First-principles data

In the lab, RbBe2BO3F2 (R32) shows a = 4.434, c = 19.758 Å (R32, single crystal, X-ray diffraction). According to DFT (PBE), RbBe2BO3F2 in R32 has a cell length a of 4.475 Å and a cell length c of 20.52 Å.
At the PBE+D3(BJ) level, a 2D slab of VPt2Se6 in C2/m (1-layer) shows a cell length a of 3.600 Å and a lattice parameter b of 18.61 Å.
According to r2SCAN meta-GGA, Ga_Si in cubic SrSi2 (1 of 16 replaced) has a cell length a of 6.551 Å, an average of the 3 shortest interatomic distances from the doping site of 2.449 Å and a relative change in mean atomic volume of 0.364 %.
At the r2SCAN meta-GGA level, Hg substituting for Al (next to 3 Ni) in NiCuAl4 in P3m1 (1 in 16) shows a cell length a of 2.779 Å, a cell length c of 12.64 Å, an average of the 3 shortest interatomic distances from the doping site of 2.702 Å and a relative change in mean atomic volume of 2.099 %.